{"formula": "a-InGaZnO4 cooled at a rate of 270 × 10¹² K/s", "case": "O atom (bonded to 2 In and 1 Zn; 3.50 Å from the defect) at an O vacancy (charge +2; the missing O was bonded to 1 In, 2 Ga and 1 Zn; nearest metals Ga at 2.1 Å, In at 2.2 Å, Ga at 2.3 Å, Zn at 2.4 Å and Ga at 3.6 Å)", "xc": "r2SCAN meta-GGA", "remark": "not checked against measurements; a learned potential made the glass; without the cell's charged background, about 0.2 eV higher per unit of positive charge; with the core hole its sign may differ", "initial-state contribution to the O 1s binding energy shift from the average over O atoms in the defect-free film [eV]": -0.35, "initial-state O 1s core-level binding energy shift relative to the same atom in the defect-free structure [eV]": 0.12}
{"formula": "clean α-Al2O3(0001)", "case": "F atom (bonded to Al of the surface; 2.3 Å above the adsorbate-free surface's top heavy atom) of reacted WF6 (split into F4W (on Al and O) and 2 × F (on Al)), coverage 0.73 per nm²", "xc": "r2SCAN on r2SCAN+rVV10 geometries", "remark": "other products may be lower", "Bader effective charge of fluorine in the ground state [e]": -0.85, "Q_Bader of F (final state, incl. core-hole charge) [e]": 0.01, "increase in the adsorbate's Bader electron population with the core hole (an overestimate of the charge transfer)": 0.15}